Simulation summary

crystal & case & theory & remark & result \\
\hline
Si (Fd-3m) with C on 1.56% of the Si sites (7.7×10²⁰ cm⁻³) & periodic array of neutral dopants, at the undoped r2SCAN lattice, no spin-orbit coupling & LAK on r2SCAN geometries & not checked against measurements & v_doped/v_undoped (conduction band velocity, supercell folding corrected, at the filling level for one electron per dopant) 0.94; conduction-band unfolding weight at the nominal Fermi energy for one electron per impurity 86 %; projection of the conduction band onto C atoms at the Fermi energy for one electron per dopant atom 3.1 %; percentage contribution of the replaced atom to the undoped conduction band, at the level it would fill to if each dopant gave one electron 1.6 % \\
SnO2 (P42/mnm) doped on the Sn site at an atomic ratio Ge/(Ge+Sn) of 4.17% (1.1×10²¹ cm⁻³) & without spin-orbit coupling, periodic arrangement of neutral dopant atoms, undoped bulk r2SCAN cell dimensions & LAK on r2SCAN geometries & not checked against measurements & v_doped/v_undoped (conduction band velocity, supercell folding corrected, at the filling level for one electron per dopant) 1; conduction-band unfolding weight at the nominal Fermi energy for one electron per impurity 99 %; projection of the conduction band onto Ge atoms at the Fermi energy for one electron per dopant atom 2.6 %; percentage contribution of the replaced atom to the undoped conduction band, at the level it would fill to if each dopant gave one electron 2.3 % \\